WC predicts that a (100)-oriented slab of TiSi (roughly 7 angstroms thick) has a density of states within about 0.2 eV of the Fermi level of 0.689 states/eV per atom.

r2SCAN meta-GGA gives a (100) slab of tetragonal SrScSi4 in I-4m2 (thickness t = 4.2 Å) (remark: doubtful) a density of states within about 0.2 eV of the Fermi level of 0.393 states/eV per atom.

r2SCAN meta-GGA gives a (100) slab of tetragonal YTiSi in P4/nmm (thickness t = 6.1 Å) a density of states within about 0.2 eV of the Fermi level of 0.716 states/eV per atom, a spin polarisation near the Fermi level of -5.67 % and a largest spin moment on one atom of 0.938 μB.

DFT (PBEsol) gives the (10-11) surface of hcp Fe in P63/mmc (11.2 Å film) (remark: doubtful) a density of states within about 0.2 eV of the Fermi level of 1.608 states/eV per atom.

DFT (PBEsol) gives a (11-20) slab of trigonal In2GaTe2Se in P3m1 (thickness t = 6.3 Å) a density of states within about 0.2 eV of the Fermi level of 0.188 states/eV per atom.

DFT (PBEsol) predicts that a (110) slab of CaF2-type NiSi2 (thickness t = 5.7 Å) has a density of states within about 0.2 eV of the Fermi level of 0.497 states/eV per atom.

PBE+D3(BJ) gives a two-dimensional (2D) nanosheet of monoclinic TaSn3Se8 in P2/m (1 ML) a density of states within about 0.2 eV of the Fermi level of 0.158 states/eV per atom.

DFT (PBE) predicts that a (010) slab of monoclinic Pt2SSe2Te in Cm (thickness t = 7.6 Å) has a density of states within about 0.2 eV of the Fermi level of 0.548 states/eV per atom.

DFT (PBEsol) predicts that the (100) surface of TiTaCo2Si2 in Pmn21 (5.5 Å film) has a density of states within about 0.2 eV of the Fermi level of 0.907 states/eV per atom.

DFT (PBEsol) predicts that a (110) slab of L10 AuAg in P4/mmm (thickness t = 8.2 Å) has a density of states within about 0.2 eV of the Fermi level of 0.281 states/eV per atom.

rVV10 predicts that a two-dimensional (2D) nanosheet of monoclinic VCr2Se2Te4 in C2/m (1 ML) (remark: doubtful) has a density of states within about 0.2 eV of the Fermi level of 0.418 states/eV per atom and a spin polarisation near the Fermi level of 33.96 %.

DFT (PBEsol) predicts that a (111) slab of Cu3Au-type Cu3Pt (thickness t = 6.4 Å) (remark: doubtful) has a density of states within about 0.2 eV of the Fermi level of 0.367 states/eV per atom.

DFT (PBE) gives a (110) slab of rock-salt InN (thickness t = 11.5 Å) a density of states within about 0.2 eV of the Fermi level of 0.195 states/eV per atom.

DFT (PBEsol) predicts that cubic ZnPb in Pm-3m has a density of states within about 0.2 eV of the Fermi level of 0.479 states/eV per atom and a mean Fermi velocity of 12.00 10⁵ m/s.

DFT (PBEsol) gives a (111)-oriented slab of Pt (t ≈ 14 Å, outermost Pt atoms replaced with Au) a density of states within about 0.2 eV of the Fermi level of 1.231 states/eV per atom.

vdW-DF2 gives orthorhombic CoCuGe2 in Pmn21 a density of states within about 0.2 eV of the Fermi level of 0.400 states/eV per atom.

DFT (PBEsol) gives a (110) slab of cubic EuB6 in Pm-3m (thickness t = 8.8 Å) (remark: doubtful) a density of states within about 0.2 eV of the Fermi level of 0.519 states/eV per atom and a spin polarisation near the Fermi level of 62.73 %.

DFT (PBE) gives Pt2Mo-type MoNi2 a density of states within about 0.2 eV of the Fermi level of 0.708 states/eV per atom and a mean Fermi velocity of 3.883 10⁵ m/s.

optB88-vdW gives a sheet of TaNbS4 in P2/m (1 layer) a density of states within about 0.2 eV of the Fermi level of 0.515 states/eV per atom.

DFT (PBE) gives a (10-10) slab of α-NiS in P63/mmc (thickness t = 9.0 Å) a density of states within about 0.2 eV of the Fermi level of 0.753 states/eV per atom.

DFT (PBE) gives a (11-20) slab of hexagonal HfZrN2 in P-6m2 (thickness t = 6.2 Å) a density of states within about 0.2 eV of the Fermi level of 0.574 states/eV per atom.

RPBE predicts that hexagonal TiMoN2 in P-6m2 has a density of states within about 0.2 eV of the Fermi level of 0.446 states/eV per atom and a mean Fermi velocity of 4.062 10⁵ m/s.

DFT (PBEsol) predicts that tetragonal Th2Ga in I4/mcm has a density of states within about 0.2 eV of the Fermi level of 0.938 states/eV per atom.

DFT-LDA gives a (11-20) slab of hexagonal TaNbN2 in P-6m2 (thickness t = 7.4 Å) a density of states within about 0.2 eV of the Fermi level of 0.506 states/eV per atom.